1. gaseous SO, name: sulfur monoxide: binary-encounter-Bethe (BEB) theory on Hartree-Fock orbitals with an ωB97M-V threshold (remark: this method missed its lab check) peak electron-impact total ionization cross section (TICS) 4.42 Å²